First-principles data

crystal	theory	remark	result
interface of Sr0.5Ca0.5Hf0.5Sn0.5O3 with CaSnO3, (001) orientation, at the in-plane lattice constant of Sr0.5Ca0.5Hf0.5Sn0.5O3	a dielectric-dependent hybrid + spin-orbit coupling	this method failed a lab check: barrier for electrons	electron barrier from the first layer into the second -2.117 eV
1L h-BN/W(111)	r2SCAN+rVV10	-	unrelaxed work of separation 0.453 J/m²; spacing 3.086 Å; work function of the contact 4.308 eV; change of vacuum level on adding the sheet -1.086 eV